{"formula": "Rb2Gd2Te3S", "sg": "P3m1", "xc": "r²SCAN+rVV10 shifted to the HSE06 gap", "computed absorption edge offset above E_g [eV]": 0.55, "lowest photon energy with direct absorption coefficient α_dir ≥ 10 μm⁻¹ [eV]": 2.67, "α_dir(589 nm) [per μm]": 0.38, "photovoltaic efficiency limit of a 0.5 μm film from direct optical transitions [%]": 15.4}
{"formula": "La2OSe2", "sg": "Ibam, orthorhombic", "xc": "r²SCAN shifted to the HSE06 gap", "computed absorption edge offset above E_g [eV]": 1.14, "lowest photon energy with direct absorption coefficient α_dir ≥ 10 μm⁻¹ [eV]": 3.65, "α_dir(589 nm) [per μm]": 0.19, "photovoltaic efficiency limit of a 0.5 μm film from direct optical transitions [%]": 8.2}